Computed values

| Compound | Space group | Functional | Intraband plasma frequency [eV] | Root mean square (RMS) electron velocity on the Fermi surface [×10⁵ m/s] | ρ<sub>0</sub> × λ [×10⁻¹⁶ Ω m²] | ħω_p,min [eV] | max. plasma freq. [eV] | ρλ product along the best axis [×10⁻¹⁶ Ω m²] |
|---|---|---|---|---|---|---|---|---|
| Ta<sub>3</sub>V<sub>4</sub>Sn | P4/mmm | r2SCAN | 2.80 | 2.89 | 19.6 | 2.02 | 3.11 | 15.9 |